Relaxed structures from a DFT study of interstitial O near the interface of amorphous HfO2 on amorphous InGa3Zn2O8

They can include metastable forms and reference structures, such as a clean host or a free molecule. Learned potentials proposed many of the starting structures, and made any amorphous part.

A periodic cell (Ga30Hf40In10O161Zn20, charge +2), relaxed in HSE06:
261
Lattice="11 0 0 0 11 0 0 0 25.96" pbc="T T T"
O 6.034 8.602 0.041
Ga 0.834 4.831 0.154
O 0.734 1.29 0.399
Ga 1.747 9.4 0.495
O 4.208 0.065 0.645
O 4.413 5.892 0.842
O 0.431 8.124 0.787
Zn 4.681 1.947 0.93
O 10.167 5.817 0.869
O 3.345 8.502 0.923
In 9.854 2.203 1.019
O 7.886 9.662 1.314
Zn 7.472 0.56 1.632
O 7.37 3.088 1.652
O 1.695 5.496 1.695
O 7.211 6.028 1.669
Zn 6.92 7.997 1.7
In 9.927 9.683 1.842
Ga 4.446 9.794 1.992
O 1.069 10.362 1.98
Ga 1.446 1.272 2.176
O 3.164 2.089 2.217
Zn 5.595 5.005 2.183
O 6.12 3.106 2.289
Ga 0.297 6.792 2.271
O 0.418 2.885 2.418
O 9.335 0.764 2.503
O 8.418 3.568 2.527
In 3.287 6.841 2.519
O 9.432 7.66 2.528
Ga 8.842 5.726 2.559
Zn 2.622 3.911 2.654
O 5.888 0.172 2.785
O 5.142 8.116 2.873
O 1.549 7.847 3.164
O 4.117 4.983 3.423
O 10.495 5.523 3.469
O 3.385 10.2 3.455
Zn 4.036 1.026 3.746
Ga 1.53 9.656 3.769
Ga 0.2 3.94 3.92
O 10.33 9.651 4.037
O 1.198 0.774 4.113
O 8.13 6.133 4.301
Ga 6.764 10.716 4.327
Zn 8.079 2.789 4.408
In 10.122 0.666 4.588
O 1.879 4.115 4.574
In 9.057 8.013 4.585
O 7.108 8.95 4.588
Ga 5.46 7.971 4.698
O 3.277 6.843 4.904
O 10.04 2.977 5.035
O 8.043 0.876 5.084
O 6.597 3.667 5.106
Ga 3.379 5.026 5.203
O 3.708 2.025 5.285
Ga 7.172 5.294 5.59
O 1.626 9.331 5.613
O 5.689 0.201 5.732
O 5.835 6.512 5.694
In 1.936 1.329 6.049
Zn 5.113 2.941 6.18
Ga 2.693 7.985 6.156
O 4.516 8.668 6.288
O 9.733 7.965 6.512
O 10.888 0.403 6.62
Ga 10.463 3.494 6.834
O 4.076 4.54 6.841
Zn 0.054 9.361 6.779
Ga 7.125 0.676 6.941
Ga 4.642 10.36 6.996
O 10.598 5.262 7.181
O 1.119 2.801 7.254
O 7.985 5.19 7.256
O 3.015 0.053 7.403
Zn 5.625 7.265 7.421
O 6.359 2.24 7.53
Ga 9.154 6.618 7.634
O 9.245 2.471 7.739
O 2.025 7.454 7.759
O 8.456 10.682 7.769
Ga 9.909 0.764 8.212
O 7.407 7.619 8.203
O 6.011 10.497 8.211
Zn 0.921 5.909 8.334
In 7.692 3.585 8.667
O 0.457 9.781 8.703
Ga 4.176 4.685 8.773
Ga 7.529 9.365 8.837
O 4.539 6.676 8.89
Ga 2.225 10.354 8.93
Zn 1.745 2.684 9.013
O 3.751 2.883 9.142
Zn 5.412 1.657 9.176
O 10.212 6.874 9.243
O 5.999 4.633 9.481
Ga 2.865 7.406 9.47
O 3.531 9.198 9.53
O 2.384 5.46 9.605
O 1.915 0.804 9.961
Ga 10.752 8.682 10.045
O 9.871 0.969 10.063
O 7.134 2.067 10.101
O 8.963 9.284 10.141
In 6.314 6.621 10.167
O 6.402 8.892 10.385
O 8.837 4.166 10.466
O 4.761 0.646 10.635
O 1.391 7.841 10.624
Ga 9.532 5.865 10.715
O 1.107 3.158 10.75
Ga 4.835 9.851 10.766
Ga 8.267 0.942 11.019
Zn 0.458 0.431 11.134
O 8.109 6.867 11.15
In 3.293 1.979 11.198
Ga 1.843 4.794 11.428
Zn 7.273 3.488 11.597
O 3.541 3.998 11.681
O 10.965 5.321 11.705
Ga 7.92 8.819 11.665
O 5.095 6.654 11.85
O 0.1 9.578 11.855
In 10.288 3.128 12.045
O 7.626 10.685 12.189
O 4.529 9.335 12.446
O 8.371 2.084 12.507
Ga 4.725 5.04 12.529
Ga 1.145 8.013 12.514
O 0.014 1.278 12.825
O 2.111 6.299 12.828
O 2.85 0.933 12.921
O 6.225 4.108 12.989
Zn 5.709 7.992 13.214
O 1.289 3.706 13.326
O 7.602 8.241 13.35
O 10.597 7.388 13.418
Zn 10.405 10.4 13.469
Zn 3.441 10.2 13.665
O 9.713 4.17 13.826
Hf 0.249 5.497 13.883
Hf 7.417 0.784 14.096
Hf 1.592 1.93 14.102
O 2.111 8.594 14.07
O 4.299 5.223 14.368
Zn 8.931 7.466 14.519
O 5.741 2.006 14.724
Hf 3.178 6.896 14.72
O 8.934 10.661 14.712
O 4.926 7.901 14.977
Hf 5.729 3.994 15.058
O 0.542 10.764 15.057
O 8.485 2.107 15.339
O 6.125 10.593 15.265
O 1.664 5.646 15.37
O 3.055 2.427 15.501
O 3.287 10.564 15.549
O 7.327 5.021 15.617
O 10.083 5.911 15.627
O 0.432 2.163 15.756
Hf 9.134 4.059 15.825
Hf 9.959 0.824 16.093
Hf 4.613 0.951 16.119
O 7.962 7.855 16.145
Hf 1.563 9.424 16.162
Hf 6.173 8.832 16.417
O 2.708 7.65 16.601
O 10.998 8.072 16.709
O 5.41 3.953 17.052
O 10.961 4.076 17.071
Hf 0.68 6.163 17.079
Hf 1.84 2.953 17.154
O 10.122 10.351 17.484
O 5.971 1.202 17.606
O 5.495 7.174 17.565
Hf 9.139 8.462 17.727
O 8.448 4.253 17.752
Hf 6.848 5.596 17.808
O 3.513 1.838 17.884
O 9.548 1.812 17.87
O 4.944 9.71 17.892
O 7.496 9.664 17.875
O 2.161 10.024 17.912
O 2.183 4.795 18.009
Hf 3.69 8.065 18.425
O 1.073 1.724 18.559
O 8.247 6.819 18.691
Hf 5.289 2.812 18.795
Hf 10.06 3.623 18.912
O 10.758 5.727 18.919
O 1.666 7.475 18.989
Hf 10.09 0.396 19.23
Hf 6.41 10.901 19.175
Hf 2.691 0.452 19.3
O 6.113 4.727 19.452
O 10.135 8.39 19.534
O 3.85 6.425 19.659
O 6.916 2.081 19.817
Hf 1.789 5.586 19.905
O 4.646 0.909 19.981
O 3.288 9.392 20.084
O 8.363 10.777 20.076
O 0.788 10.756 20.174
O 0.756 3.855 20.315
O 9.895 2.044 20.438
O 4.203 3.412 20.431
O 8.908 4.508 20.353
Hf 9.463 6.492 20.439
Hf 0.966 8.739 20.487
O 6.138 9.691 20.859
O 2.396 1.535 21.132
Hf 4.743 5.303 21.151
Hf 7.576 3.266 21.277
O 0.4 6.745 21.27
O 8.059 7.641 21.354
Hf 0.597 2.232 21.488
O 2.67 5.556 21.73
Hf 8.082 9.607 21.74
Hf 4.385 9.012 21.845
O 10.259 9.431 21.881
Hf 4.235 1.962 21.96
O 6.623 4.902 22.017
O 5.272 7.14 22.029
O 2.287 8.391 22.101
O 6.231 2.136 22.548
O 4.304 10.931 22.518
O 9.101 5.735 22.658
O 8.704 2.728 22.898
O 4.234 3.929 22.897
Hf 1.631 6.733 23.033
Hf 7.189 6.688 22.971
O 0.55 3.412 23.108
O 0.421 0.919 23.223
O 7.015 8.761 23.387
O 8.646 10.701 23.422
Hf 10.666 10.118 23.67
Hf 9.729 4.232 23.788
O 0.356 8.176 23.922
O 3.219 1.683 24.008
O 4.163 8.882 23.989
Hf 7.118 2.166 24.394
O 3.073 6.294 24.41
O 0.288 5.746 24.491
Hf 3.968 10.82 24.53
Hf 1.338 2.112 24.643
O 5.752 5.958 24.56
O 6.127 0.281 24.74
Hf 4.137 4.457 24.735
O 8.271 6.985 24.852
O 1.915 10.333 24.912
O 8.057 3.957 24.968
Hf 7.526 9.825 25.045
Hf 10.172 7.342 25.311
O 5.452 3.001 25.439
Hf 4.529 7.447 25.368
O 9.642 9.444 25.407
O 10.681 3.422 25.524
O 2.339 3.791 25.492
Zn 7.305 5.502 25.763
O 8.267 1.206 25.887

A periodic cell (Ga30Hf40In10O160Zn20), relaxed in r2SCAN:
260
Lattice="11 0 0 0 11 0 0 0 25.96" pbc="T T T"
O 3.168 3.701 0.12
O 7.759 0.88 0.155
O 6.179 8.686 0.274
Ga 1.776 9.403 0.509
O 1.713 1.709 0.621
O 4.427 0.118 0.653
In 9.479 2.207 0.776
O 4.57 5.978 0.843
O 0.323 8.26 0.838
Zn 3.715 1.986 0.888
Ga 1.463 3.936 0.914
O 3.396 8.539 0.889
O 9.857 6.234 1.157
Zn 6.191 1.071 1.257
O 1.732 5.658 1.5
O 7.179 5.645 1.614
Zn 6.907 7.595 1.79
In 9.986 9.823 1.766
Zn 5.483 4.623 2.008
O 1.253 10.354 2.008
O 5.849 2.737 2.13
Ga 4.493 9.681 2.066
Ga 0.405 6.742 2.163
O 10.104 0.877 2.307
Ga 1.357 1.245 2.388
O 8.835 3.449 2.431
O 8.428 8.593 2.442
Ga 8.866 5.304 2.512
In 3.338 6.684 2.49
O 0.998 3.192 2.61
O 3.229 1.69 2.716
O 5.187 7.945 2.869
O 5.889 10.848 2.859
O 1.602 7.768 3.147
Zn 7.301 2.846 3.416
O 4.201 4.9 3.542
O 10.555 5.717 3.536
O 3.467 9.89 3.638
Zn 3.089 3.255 3.759
Ga 1.527 9.549 3.785
Zn 4.185 0.647 4.047
O 10.408 9.586 3.993
Ga 0.413 4.2 4.065
O 8.097 6.059 4.13
O 1.216 0.67 4.231
In 8.969 7.995 4.411
Ga 6.839 10.498 4.369
In 10.13 0.797 4.486
Ga 5.324 7.867 4.729
O 8.064 0.852 4.823
O 3.429 7.049 4.91
O 6.999 8.791 4.933
O 10.393 2.972 5.015
O 1.992 4.414 5.002
O 6.639 3.488 5.073
O 3.644 1.991 5.358
Ga 3.636 5.28 5.367
Ga 7.198 5.169 5.45
O 5.769 6.317 5.665
O 1.619 9.341 5.677
O 5.807 0.237 5.787
In 1.876 1.132 6.159
Zn 5.072 2.93 6.218
Ga 2.764 8.095 6.259
O 9.708 7.848 6.372
O 4.596 8.645 6.465
O 10.777 0.292 6.567
Ga 7.455 1.083 6.647
Zn 10.941 9.292 6.663
Ga 10.472 3.374 6.799
O 4.179 4.541 6.971
Ga 4.818 10.37 7.083
O 7.922 5.183 7.179
O 10.535 5.109 7.332
O 1.007 2.551 7.415
Zn 5.704 7.142 7.406
O 3.103 10.975 7.446
O 6.324 2.253 7.53
O 9.059 2.305 7.481
Ga 9.127 6.589 7.582
O 8.306 10.733 7.695
O 2.075 7.368 7.778
Ga 9.883 0.652 8.178
O 7.423 7.612 8.22
Zn 0.943 5.842 8.316
In 7.696 3.59 8.612
O 0.452 9.766 8.642
O 5.839 10.428 8.572
Ga 7.468 9.403 8.819
Ga 4.234 4.637 8.887
O 4.59 6.619 8.927
Ga 2.238 10.284 8.942
Zn 1.808 2.637 9.074
Zn 5.494 1.474 9.169
O 3.809 2.821 9.191
O 10.219 6.899 9.179
Ga 2.889 7.346 9.511
O 6.065 4.586 9.646
O 2.397 5.424 9.646
O 3.508 9.135 9.622
O 1.99 0.736 9.999
O 9.908 0.998 10.002
O 7.2 2.03 10.028
Ga 10.74 8.681 9.997
O 8.96 9.326 10.086
In 6.355 6.638 10.212
O 8.88 4.158 10.38
O 6.447 8.831 10.467
Ga 9.578 5.862 10.643
O 1.352 7.82 10.617
Ga 4.889 9.856 10.728
O 4.896 0.676 10.81
O 1.127 3.113 10.784
Ga 8.309 0.931 10.995
Zn 0.486 0.452 11.123
In 3.36 1.955 11.241
O 8.186 6.861 11.175
Zn 7.181 3.486 11.47
Ga 1.847 4.755 11.467
O 3.567 3.998 11.7
O 10.977 5.32 11.683
Ga 7.982 8.804 11.671
O 0.076 9.602 11.843
O 5.079 6.691 11.87
In 10.236 3.154 12.006
O 7.731 10.67 12.196
O 4.551 9.363 12.438
O 8.309 2.121 12.465
Ga 4.738 5.068 12.534
Ga 1.131 8.039 12.499
O 10.939 1.292 12.788
O 2.116 6.314 12.839
O 2.784 0.912 12.936
O 6.261 4.146 12.952
Zn 5.717 8.037 13.223
O 1.282 3.724 13.318
O 10.591 7.409 13.409
O 7.616 8.234 13.364
Zn 10.346 10.418 13.445
Zn 3.453 10.205 13.653
O 9.7 4.202 13.801
Hf 0.241 5.522 13.874
Hf 7.39 0.806 14.07
Hf 1.512 1.925 14.09
O 2.097 8.617 14.063
O 4.311 5.24 14.38
Zn 8.911 7.432 14.544
O 5.696 2.031 14.669
Hf 3.166 6.912 14.719
O 8.911 10.687 14.72
Hf 5.778 4.025 15.02
O 4.903 7.935 14.98
O 0.538 10.852 15.031
O 6.109 10.616 15.248
O 8.418 2.141 15.318
O 1.653 5.649 15.381
O 2.972 2.42 15.475
O 3.297 10.558 15.54
O 7.354 5.076 15.574
O 10.068 5.957 15.61
O 0.309 2.274 15.712
Hf 9.152 4.074 15.811
Hf 9.912 0.869 16.093
Hf 4.571 1.004 16.083
Hf 1.532 9.474 16.137
O 7.923 7.888 16.153
Hf 6.141 8.87 16.431
O 2.659 7.671 16.606
O 10.968 8.123 16.692
O 5.406 3.962 17.003
Hf 1.802 3.035 17.125
O 10.949 4.155 17.075
Hf 0.679 6.231 17.092
O 10.104 10.395 17.471
O 5.912 1.209 17.576
O 5.455 7.19 17.557
O 8.434 4.279 17.704
Hf 9.111 8.504 17.733
Hf 6.847 5.639 17.793
O 9.483 1.842 17.866
O 3.472 1.903 17.857
O 4.912 9.714 17.931
O 7.471 9.715 17.886
O 2.113 10.11 17.87
O 2.163 4.851 18.041
Hf 3.646 8.094 18.431
O 1.019 1.832 18.516
O 8.228 6.861 18.673
Hf 5.25 2.859 18.77
Hf 10.051 3.653 18.902
O 10.739 5.794 18.923
O 1.615 7.547 19.007
Hf 9.994 0.406 19.241
Hf 6.351 10.949 19.198
Hf 2.643 0.525 19.272
O 6.088 4.773 19.421
O 10.093 8.489 19.551
O 6.892 2.111 19.74
O 3.797 6.478 19.678
O 4.599 0.948 19.946
Hf 1.726 5.648 19.955
O 3.199 9.434 20.075
O 0.718 10.823 20.15
O 8.287 10.813 20.114
O 8.825 4.549 20.222
O 9.837 2.08 20.426
O 4.164 3.478 20.399
O 0.682 3.931 20.372
Hf 9.441 6.514 20.46
Hf 0.925 8.812 20.53
O 6.067 9.736 20.91
O 2.357 1.656 21.024
Hf 7.55 3.323 21.209
Hf 4.678 5.361 21.174
O 0.365 6.857 21.305
O 7.996 7.663 21.317
Hf 0.541 2.225 21.497
O 2.603 5.665 21.785
Hf 4.304 9.041 21.842
Hf 8.036 9.628 21.784
Hf 4.152 2.034 21.962
O 6.559 4.909 22.004
O 5.246 7.183 22.036
O 10.083 9.509 21.982
O 2.228 8.5 22.17
O 6.192 2.137 22.409
O 9.119 5.654 22.443
O 4.114 10.969 22.447
O 8.636 2.897 22.857
O 4.158 3.981 22.86
Hf 7.255 6.602 22.944
O 0.546 0.713 22.952
Hf 1.586 6.841 23.143
O 0.433 3.282 23.204
O 7.202 8.638 23.526
O 8.423 10.924 23.464
Hf 10.485 10.265 23.833
O 3.116 1.757 23.946
Hf 9.819 4.363 23.912
O 4.275 8.97 24.018
O 0.3 8.372 24.099
Hf 7.22 2.025 24.184
O 0.171 5.875 24.344
O 3.13 6.39 24.437
O 5.943 0.347 24.459
O 5.843 6.081 24.543
Hf 3.895 10.933 24.474
Hf 1.087 1.813 24.677
Hf 4.331 4.56 24.705
O 8.448 6.234 24.735
O 1.915 10.476 25.001
O 5.928 3.351 25.059
Hf 7.321 9.945 25.054
O 10.439 0.802 25.296
O 8.505 3.467 25.273
Hf 10.07 7.291 25.36
Hf 4.624 7.516 25.384
O 9.216 9.273 25.561
O 0.059 3.478 25.729
Zn 7.239 4.961 25.75
